Calculated properties

Within r²SCAN, rhombohedral N5 O2 Sc7 (space group R-3m) is found to have a spectral width of the transparent region above the lowest plasmon frequency of 1.17 eV, a width of the photon-energy interval showing hyperbolic behaviour of 0.00 eV, a C* (CIE L*C*h) of 43, a L* of 37, an a* (+ red, − green) of 43 and a b* of -2.